{"formula": "rhombohedral In3BiO6", "sg": "R3", "case": "biaxially strained by +2% in the (0001) plane, cell otherwise fixed", "xc": "PBEsol", "remark": "doubtful", "ΔE vs. the undeformed cell [meV atom⁻¹]": 12.02}
{"formula": "rhombohedral GaBAs2", "sg": "R3m", "case": "+3% (0001) biaxial strain", "xc": "PET-OMAD-S (machine-learned potential)", "ΔE vs. the undeformed cell [meV atom⁻¹]": 17.07, "⟨σ_∥⟩ (tension positive) [GPa]": 4.904}